FeNi5 in P-3m1, at 8 GPa; EAM (force field); average volume per atom: 10.4 Å3/atom
AlInPSb in Pmm2, No. 25, +2% equibiaxial strain in (001); PET-OMat-S (machine-learned potential); lowest optical phonon frequency at Γ (imaginary shown as negative): 67.50 1/cm
CoIr in R-3m, No. 166; optB88-vdW; density of states within about 0.4 eV of the Fermi energy: 1.301 states/eV per atom; largest on-site spin moment: 1.366 μ_B
MgSnO3 in Pm-3m; GLLB-SC; me*: 0.29 m_0
BiNaNH in R3m, No. 160; vdW-DF; mh* (harmonic average over directions): 0.562 m_0
Al6NbTa in P4/mmm, No. 123; PET-OMat-S (machine-learned potential); formation energy per atom: -0.37 eV/atom
GeHfCSn in R3m, No. 160; LDA; density of states within about 0.2 eV of the Fermi energy: 0.478 states/eV per atom
CuAu-ordered GaAlAs2 in P-4m2; GFN1-xTB (tight binding); average volume per atom: 22.8 Å3/atom